B3LYP-D4/C-PCM predicts that the aqueous cleavage of the Si-H bond of SiH2(CH3)-H (a cluster model of hydrogen-rich SiC or SiCO) by F⁻ (1 M etchant, 3 more waters treated explicitly, associative channel) (remark: this method missed its lab check) has a Gibbs energy rise at 25 °C (between the two points that set ωB97M-V's barrier) of 120.2 kJ/mol.